r2SCAN+rVV10 run on LiMgPtCd (F-43m) finished: shear modulus G = 21 GPa, modulus of elasticity = 59 GPa
HSE06 with spin-orbit coupling where it matters, averaged at 300 K, over all directions run on SrCrO₂ (P4/mmm) (remark: without spin-orbit coupling) finished: direction-averaged hole mass from HSE06 = 3.06 m_e